BLYP predicts that the (110) facet of MnFe [P4/mmm] (film thickness 8.6 Å) (remark: doubtful: it includes the strain energy of another functional's geometry) has a surface energy of 2.56 J/m².
PBEsol+D3 gives the (110) facet of Ge2N2O [Imm2] (film thickness 8.8 Å) a surface energy of 1.95 J/m².
GGA-PBEsol predicts that the (100) facet of MnCoB2 [Pmn2_1] (film thickness 9.0 Å) has a surface energy of 3.38 J/m².
WC gives the (001) facet of FeB-type HfSi [Pnma] (film thickness 13.0 Å) (remark: doubtful: it includes the strain energy of another functional's geometry) a surface energy of 2.62 J/m².
DFT-LDA predicts that the (110) facet of FeCu3 [P4/mmm] (film thickness 5.4 Å) (remark: doubtful: it includes the strain energy of another functional's geometry) has a surface energy of 2.55 J/m².
GGA-PBEsol predicts that the (110) facet of MnFe2Ni3 [Pmmm] (film thickness 8.1 Å) has a surface energy of 2.45 J/m².
GGA-PBE predicts that the (100) facet of Ti3Nb [I4/mmm] (film thickness 8.0 Å) has a surface energy of 1.71 J/m².
EAM (force field) predicts that the (100) facet of TaW5 [P2/m] (film thickness 8.2 Å) has a surface energy of 3.18 J/m².
DFT-LDA predicts that the (100) facet of D022 TaAl3 [I4/mmm] (film thickness 11.5 Å) (remark: doubtful: it includes the strain energy of another functional's geometry) has a surface energy of 2.22 J/m².
GGA-PBE predicts that the (0001) facet of Te [P3_121] (film thickness 8.0 Å) (remark: doubtful: it includes the strain energy of another functional's geometry) has a surface energy of 0.55 J/m².
r²SCAN gives the (010) facet of SnPbSi4Ge6 [Cm] (film thickness 6.1 Å) (remark: doubtful: it includes the strain energy of another functional's geometry) a surface energy of 1.12 J/m².
PET-OMat-S (machine-learned potential) gives the (11-20) surface of NiCu [P-6m2] (6.2 Å film) a surface energy of 2.09 J/m².
SevenNet-l3i5 (machine-learned potential) gives the (11-20) surface of RuIr [R-3m] (8.0 Å film) a surface energy of 2.85 J/m².
revPBE gives the (001) facet of RuNiGe2 [P2_1] (film thickness 14.2 Å) (remark: doubtful: it includes the strain energy of another functional's geometry) a surface energy of 1.67 J/m².
PBE+D3(BJ) predicts that the (010) facet of lautite (CuAsS) (film thickness 7.7 Å) (remark: doubtful: it includes the strain energy of another functional's geometry) has a surface energy of 0.68 J/m².
GGA-PBE predicts that the (0001) surface of Pd3Zn [P63/mmc] (6.8 Å film) has a surface energy of 1.25 J/m².